First-principles data

r²SCAN run on PrSbO₄ (P2₁/c) finished: number of electrons in occupied 5d states per Pr atom = 1.1, DOS-weighted average of E − E_VBM over occupied Pr 5d states = -2.11 eV, number of electrons in occupied 5s states per Sb atom = 0.7, DOS-weighted average of E − E_VBM over occupied Sb 5s states = -7.46 eV, number of electrons in occupied 5p states per Sb atom = 1.1, DOS-weighted average of E − E_VBM over occupied Sb 5p states = -4.13 eV